BaFe2O4 (barium monoferrite) [Ama2] / HSE06 / band gap by HSE06 4.66 eV
Sr3Fe2O5 [Immm] / HSE06 / band gap by HSE06 2.23 eV